Calculated properties

HSE06 predicts that a regular O atom near the interface of amorphous Al2O3 on ZnO(11-20) (3.5 Å into the amorphous Al2O3 from interface 2, total charge +1, reaction: O-H → H on another O, sought towards the channel's middle) (remark: one path at one site in one model; the bonds that change differ from those named; not checked against measurements) has an E$_{TS}$ − E$_{IS}$ of 0.30 eV, a reverse activation energy of 0.91 eV and an energy of the final state relative to the initial state of -0.60 eV.
HSE06-D3(BJ)//r2SCAN+rVV10 gives the etch step (*O)SiF3 + HCl(g) → *OH + SiClF3(g) (HCl breaking the last Si-O back bond; once the site has reacted with 2 HF) on amorphous SiO$_{2}$ surface with 4.1 OH nm⁻² (Si site with initial d(Si–F) = 1.56, 1.57, 1.57 Å and d(Si–O) = 1.60 Å, 1.45 nm² supercell) (remark: not checked against measurements; one patch of a glass that a learned potential made; one site of one small amorphous model; the surface is metastable, as it has a lower form) an adsorption energy before reaction (negative if bound) of -0.40 eV, an energy of reaction between the separated reactants and the separated products of 0.48 eV, an energy of reaction at the most favorable site found, from isolated reactants to desorbed products of 0.33 eV and an energy of the adsorbed products relative to the separated reactants, before desorption of 0.08 eV.
scalar-relativistic MP2 gives an isolated pair of neutral S and As atoms (lowest electronic state found, spin-unrestricted) (remark: unlike r2SCAN's) a net unpaired electron count at an internuclear distance of 0.4 Å of 1 and a net unpaired electron count at an internuclear distance of 0.6 Å of 1.
scalar-relativistic ωB97M-V gives a free pair of neutral arsenic and bromine atoms (ΔE = E$_{pair}$ − ΣE_atom, lowest electronic state identified) (remark: not checked against measurements) an interaction energy at a separation of 2 Å of -1.765 eV and an interaction energy at a separation of 2.2 Å of -2.638 eV.
HSE06 + one-dimensional multiphonon theory predicts that a Si-on-C antisite defect in 4H-SiC (P6$_{3}$mc, no. 186) (C(k) site, total magnetization 1 μ_B (q = +1) and 0 μ_B (q = 0)) (remark: near or past the s-wave limit, so it only shows fast capture; such values missed their lab check badly, and real capture can be far faster) has a hole trapping cross-section at room temperature, direct multiphonon mechanism, trap charge 0 before capture of 3.8e-14 cm², a hole trapping cross-section at 150 K, direct multiphonon mechanism, trap charge 0 before capture of 5.6e-14 cm², a hole trapping cross-section at 450 K, direct multiphonon mechanism, trap charge 0 before capture of 3e-14 cm², a hole capture coefficient C$_{p}$ at room temperature by direct multiphonon capture, initial charge state 0 of 3.5e-07 cm³/s and a local Arrhenius activation energy of the cross-section for capturing a hole at charge 0, near 300 K of -0.02 eV.
ωB97M-V//r2SCAN+rVV10 predicts that the reaction Ru(chd)(CO)3 → Ru(chd)(CO)2* + CO (Ru(chd)(CO)3 = tricarbonyl(1,3-cyclohexadiene)ruthenium) on H-passivated Si(100)-2×1 with each dimer atom bonded to one H (1.18 nm² periodic slab model) (remark: r2SCAN+rVV10 missed its lab check on barriers) has a transition-state energy relative to the adsorbed state of 1.50 eV and a ΔE$_{TS}$ (vs. separated reactants) of 0.93 eV.
ωB97M-V//ωB97X-D3(BJ) gives the gas-phase dissociative ionization e⁻ + B(vinyl) → B + C2H3⁺ + 2 e⁻ (remark: not checked against measurements) a minimum energy thermochemically required for the reaction at 0 K of 12.80 eV.
TASK gives interstitial O near the interface of SiO2 on Si3N4 (0.5 Å into the amorphous Si3N4 from interface 1, bonded to 2 Si at charge +1, bonded to 2 Si at charge -2) (remark: one site in one model; the defect moves or rebonds away from this site; its depth differs with its charge; the same calculation in HSE06 missed its lab check) a (-1/-2) charge transition level above the a-Si$_{3}$N$_{4}$ VBM of 1.55 eV.
LAK + Boltzmann transport with a constant relaxation time gives Li2AuSb (F-43m) (r2SCAN structure) (remark: the same calculation in r2SCAN missed its lab check on Hall coefficients for a constant mean free path; the lattice has imaginary phonons at 295 K in one or more functionals) an initial slope dρ_H/dB of the ordinary Hall resistivity at 295 K (negative if electron-like) of 4.77 ×10⁻¹⁰ m³/C.
r2SCAN gives an In atom (bonded to 6 O; 3.13 Å from the defect) at interstitial H (charge -1; as H on metal; nearest metals Zn at 1.6 Å, Ga at 1.8 Å, In at 3.1 Å, Ga at 3.2 Å and Ga at 3.2 Å) in amorphous oxide with a metal composition of In:Ga:Zn = 1:2:1 (remark: such values missed their lab check, which had only other elements; a learned potential made the glass; usually not the lowest form at this charge) a ¹¹⁵In NQCC (C_Q) of 306 MHz and a η$_{Q}$ of 0.74.
optB88-vdW//r2SCAN+rVV10 gives the reaction TiCl4 → TiCl4* (between the inhibitors) at a full inhibitor layer of butanethiol (bound by BuSH → C4H9S* + ½ H2; 5.7 per nm²), less one molecule per cell, on bare (0001) face of ruthenium (1.57 nm² periodic slab model) (remark: not checked against measurements; the inhibitors move aside, over an unknown barrier) an adsorbed-product state energy with respect to the isolated reactants of -1.75 eV.
optB88-vdW//rev-vdW-DF2 predicts that the reaction hfac* + HI* → Hhfac* + I* on Ir(111) (Hhfac: hexafluoroacetylacetone (enol), hfac: hexafluoroacetylacetonate) (remark: not checked against measurements) has a reaction energy with each species adsorbed separately of -1.73 eV.
ωB97M-V//ωB97X-D3(BJ) predicts that gaseous Fe(NO)2 (name: dinitrosyliron) (remark: spin-contaminated; not a one-electron transition, so may not be a spectrum's first strong band) has a Fe 3d weight in the hole orbital created by vertical ionization of 76 %, a Fe 4s weight in the hole orbital created by vertical ionization of 20 % and an rms radius of the hole orbital for vertical ionization of 1.0 Å.
scalar-relativistic LDA predicts that a free pair of neutral neon and thallium atoms (lowest electronic state found, head-on collision, vs. center-of-mass energy) (remark: not checked against measurements; lacks spin-orbit coupling, which matters here) has a classical turning point at 1 eV of 2.063 Å, a classical turning point at 3 eV of 1.816 Å, a classical turning point at 10 eV of 1.534 Å, a classical turning point at 30 eV of 1.281 Å and a classical turning point at 100 eV of 1.007 Å.
r2SCAN-D4/SMD//B3LYP-D4 with no outer waters predicts that the aqueous conversion of [Fe(NH3)3(OH)(H2O)2]²⁺ (octahedral, sextet) to [Fe(NH3)3(OH)(H2O)2]²⁺ (octahedral, doublet) (remark: not checked against measurements) has a change in standard Gibbs free energy at 25 °C of 36.9 kJ/mol.
PBE0-D3(BJ)/SMD//B3LYP-D4 with 12 explicit outer waters predicts that the aqueous equilibrium [Mn(H2O)6]²⁺ + C2H4O7P2⁴⁻ ⇌ [Mn(C2H4O7P2)(H2O)4]²⁻ + 2 H2O (ligand, in any protonation state: 1-hydroxyethane-1,1-diphosphonate) (remark: the same calculation in ωB97M-V/SMD missed its lab check; the method's mean absolute error on like measurements is 2.2 log units) has a log10 of the complex formation constant at 25 °C of 15.9.
PBEsol ΔSCF on r2SCAN+rVV10 geometries predicts that a C atom (in C6H18N3Sn; bonded to 3 H and N; one of 6 alike) of reacted Sn(NMe2)4 (split into C6H18N3Sn (on Rh) and C2H6N (on Rh)) on adsorbate-free Rh (111) facet (adsorption density 1.01 nm⁻²) (remark: not checked against measurements; other products may be lower) has a C 1s core-electron binding energy shift (ΔCEBE) relative to C attached to 3 H and one N in gaseous TDMASn, corrected by adding the work function of the surface without adsorbates of -0.59 eV.
rev-vdW-DF2 predicts that cyclo[C(CH2)CHCHCHCH] adsorbed on Al/Sc-terminated Al3Sc(111) precovered with 12.1 N per nm² (periodic surface cell of 1.16 square nanometres) (remark: the surface itself rearranges; the layer rearranges into a lower form than its reference; the layer has a lower arrangement that the search missed; may include a further rebuilding of the surface) has a change in work function due to adsorption of 0.17 eV and an ω$_{max}$ of the adsorbate (harmonic) of 3128 cm⁻¹.
r2SCAN gives wurtzite Al0.75Sc0.25N with As on 2.08% of the anion sites (stress-free, one quasi-random Al36Sc12N47As cell) a clamped static relative permittivity perpendicular to the c axis of 9.34 and a static relative permittivity ε$_{r}$ along c at constant strain of 12.47.
optB88-vdW//r2SCAN+rVV10 gives the reaction O-H* + MoF6 → O-MoF5* + HF at a full inhibitor layer of bis(dimethylamino)dimethylsilane (bound by SiMe2(NMe2)2 + H* → SiC4H12N* + C2H7N; 1.8 per nm²) on a-Al$_{2}$O$_{3}$ with a surface OH coverage of 7.2 per nm² (1.11 nm² periodic slab model) (remark: not checked against measurements; one patch of a glass that a learned potential made; the slab has a lower form; the top may be a constrained point on the way into the layer) a ΔE$_{TS}$ (vs. separated reactants) of -0.16 eV and an increase in TS energy caused by the inhibitor, relative to the uninhibited surface, each at its best site of 0.78 eV.
HSE06 ΔSCF gives an Al atom (bonded to 4 O at 1.71 to 1.77 Å; 6.1 Å into the amorphous Al2O3 from the interface) in a stack of cation-terminated In$_{0.5}$Ga$_{0.5}$As(001)/Al$_{2}$O$_{3}$ heterostructure (remark: atoms' shifts narrowly missed their lab check; one small model of the interface; the alloy is an ordered stand-in; the frozen core made Al's shifts 12% off in test molecules) a ΔE$_{B}$(Al 2p) referenced to the average line position inside the a-Al$_{2}$O$_{3}$ layer of -0.52 eV.
RPBE//rev-vdW-DF2 predicts that acac adlayer/CoAl(110) (Al/Co termination) (1.6 nm² cell, acac: acetylacetonate) (remark: not checked against measurements; the surface itself rearranges) has a mean formation energy per adsorbate at 3.8 per nm², referenced to CH$_{4}$(g), H$_{2}$O(g) and H$_{2}$(g) of 6.98 eV.
RPBE//rev-vdW-DF2 predicts that the elementary step SiClOH* + * → SiOH* + Cl* on tetragonal MoSi$_{2}$(112) with Si termination has an intrinsic activation energy of the surface step, from the adsorbed reactant of 0.37 eV.
HSE06 (partly with r2SCAN force constants) + T-matrix and Boltzmann transport gives a Cu interstitial in zincblende Ge$_{0.5}$Si$_{0.5}$ (ordered structure, +1 charge state, electron-phonon scattering neglected) (remark: the same calculation in r2SCAN missed its lab check on dopants that give free carriers; the real, disordered material conducts heat much less well) a κ$_{L}$ at room temperature with 1 × 10¹⁷ defects/cm³ of 131 W/(m K), a phononic thermal conductivity at room temperature with 1 × 10¹⁸ defects per cubic centimeter of 121 W/(m K), a lattice thermal conductivity at room temperature for a defect concentration of 1 × 10¹⁹ cm⁻³ of 94.5 W/(m K), a lattice thermal conductivity at room temperature for a defect concentration of 1 × 10²⁰ cm⁻³ of 51.7 W/(m K) and a κ$_{lat}$(300 K) at a defect concentration of 1×10²¹ cm⁻³ of 21.0 W/(m K).